| crystal | space group | method | softest optical mode frequency at q = 0 (negative if unstable) [cm-1] |
|---|---|---|---|
| Pb₄CdS₅ | #166 | PET-MAD-S 1.6 (machine-learned potential) | 31.63 |
| LuCdSn₂ | #129 | DFT (PBEsol) | 52.57 |